Calculated properties

Sc substituting for Hf (8-fold site) in Hf5Ge3 (space group P63/mcm) (1 in 20) was studied in r²SCAN+rVV10+SOC, where its density of states within about 0.4 eV of the Fermi level equals 0.485 states/eV per atom. Within r2SCAN, Ni substituting for Cu in LuFe4Cu3O12 (space group Im-3) (1 in 6) (remark: doubtful) is found to have a density of states within about 0.4 eV of the Fermi level of 0.256 states/eV per atom, a spin polarisation near the Fermi level of 20.83 %, a net spin moment of the cell of 28.87 μB and a largest spin moment on one atom of 3.494 μB. Within PBEsol, a neutral vacancy on the Ag sublattice (site 5 of 5) in Ag9Cu (space group Pmmm) (40-atom cell) is found to have a density of states within about 0.4 eV of the Fermi level of 0.265 states/eV per atom. Within r2SCAN, a neutral vacancy on the W sublattice (next to 2 Ti and 12 W) in Ti3W5 (space group C2/m) (24-atom cell) is found to have a density of states within about 0.4 eV of the Fermi level of 1.060 states/eV per atom. Within HSE12, Na substituting for Ca in Ca4AlSn3 (space group C2/c) (1 in 16) (remark: doubtful) is found to have a density of states within about 0.4 eV of the Fermi level of 0.132 states/eV per atom. Within v2-sregTM, K substituting for Ba in Ba2NiO4 (space group I4/mmm) (25% K) is found to have a density of states within about 0.4 eV of the Fermi level of 0.789 states/eV per atom, a spin polarisation near the Fermi level of -51.19 %, a net spin moment of the cell of 2.677 μB and a largest spin moment on one atom of 0.635 μB. Nb2WSi3C6 (space group P3m1) was studied in HSE06, where its density of states within about 0.4 eV of the Fermi level equals 0.204 states/eV per atom. Within optB86b-vdW, a neutral vacancy on the Si sublattice in La2InSi2 (space group P4/mbm) (30-atom cell) is found to have a density of states within about 0.4 eV of the Fermi level of 0.504 states/eV per atom. Nb2W4PtAl (space group Pm) was studied in HSE06, where its density of states within about 0.4 eV of the Fermi level equals 0.710 states/eV per atom. Within PBEsol, Zr6C5 (space group C2/m) is found to have a density of states within about 0.4 eV of the Fermi level of 0.287 states/eV per atom. Within PBEsol, Zr4Ga2BC (space group P2/m) is found to have a density of states within about 0.4 eV of the Fermi level of 0.494 states/eV per atom and an energy of mixing from Zr2GaC and Zr2GaB in the R-3m structure of 2.484 meV/atom. modified-fluorite ruthenium(IV) oxide was studied in HSE06, where its density of states within about 0.4 eV of the Fermi level equals 0.280 states/eV per atom.